Simulation summary

Compound & System & Theory & Remark & Result \\
\hline
CH$_{3}$NC(CH$_{3}$)NCH$_{2}$(ads) → CH$_{3}$NC(CH$_{3}$)NCH(ads) + H(ads) on the Ru(10-11) surface & - & rev-vdW-DF2 & this method missed its lab check & activation barrier relative to the adsorbed reactant 0.24 eV; E$_{TS}$ − E(gas-phase reactant) -3.55 eV \\
SiCl$_{3}$(ads) → SiCl$_{2}$(ads) + Cl(ads) on the Mo(321) surface & - & r²SCAN+rVV10//rev-vdW-DF2 & the same calculation in rev-vdW-DF2 missed its lab check; a reactant or product has no intact minimum; further bonds break past the saddle & activation barrier relative to the adsorbed reactant 0.11 eV \\
the reaction CHCHC* → CCHC* + H* on Rh(111) precovered with 2.0 CN per nm² & 1.01 nm² cell & RPBE//rev-vdW-DF2 & - & activation barrier relative to the adsorbed reactant 0.86 eV; reverse activation barrier from the separately adsorbed products 0.48 eV; ΔΔE_TS (covered − clean, each vs. gas phase) 0.04 eV \\
the reaction CH2OH* → CHOH* + H* on Si-terminated tetragonal MoSi2(112) & - & optB88-vdW//rev-vdW-DF2 & the same calculation in rev-vdW-DF2 missed its lab check; the barrier may be too low, as DFT didn't follow the whole path & activation barrier relative to the adsorbed reactant 1.49 eV \\
cyclo[C(CH)CHCHCHCH]* + * → cyclo[C(C)CHCHCHCH]* + H* over Ir(211) & - & RPBE//rev-vdW-DF2 & - & activation barrier relative to the adsorbed reactant 0.35 eV \\